Calculated properties

Q: What does r2SCAN give for HfY2N3 [P-3m1, #164]?
A: The formation energy per atom is -1.97 eV/atom.

Task: estimate the r2SCAN result for Ru2O2F3 [C2/c, #15].
Answer: formation energy per atom -1.62 eV/atom

Task: estimate the r2SCAN result for BaAl2Si3O4N4 [Cmc21].
Answer: formation energy per atom -2.31 eV/atom

Q: What does r2SCAN give for Ba2Cu2HfS5 [C2/m]?
A: The formation energy per atom is -1.66 eV/atom.

Q: What does r2SCAN+U give for BaMn3(P2O7)2 [P21/c]?
A: The formation energy per atom is -2.63 eV/atom.

Task: estimate the r2SCAN result for Ba4Ir3O10 [P21/c].
Answer: formation energy per atom -1.97 eV/atom

Task: estimate the r2SCAN+rVV10 result for In4SbAs3 [P-43m, #215].
Answer: formation energy per atom -0.30 eV/atom

Task: estimate the r2SCAN+U result for NiSiF6 [R-3, #148].
Answer: formation energy per atom -3.01 eV/atom

Q: What does r2SCAN give for CoPd2Te2 [Ibam]?
A: The formation energy per atom is -0.23 eV/atom.

Task: estimate the r2SCAN+U result for CsBa2Cr2F11 [I4/mmm].
Answer: formation energy per atom -3.56 eV/atom

Q: What does r2SCAN give for AlCr2C [R3m, #160]?
A: The formation energy per atom is -0.11 eV/atom.

Task: estimate the r2SCAN result for BaTa4O11 [R32].
Answer: formation energy per atom -3.20 eV/atom

Task: estimate the r2SCAN result for Zn4NaAs3 [R-3m, #166].
Answer: formation energy per atom -0.36 eV/atom

Task: estimate the r2SCAN+U result for V3O3(PO4) [R3m].
Answer: formation energy per atom -2.53 eV/atom

Task: estimate the r2SCAN result for Ag2Pt3O8 [C2/m].
Answer: formation energy per atom -0.45 eV/atom

Task: estimate the r2SCAN result for Ba2YO3Cl [P4/nmm].
Answer: formation energy per atom -3.26 eV/atom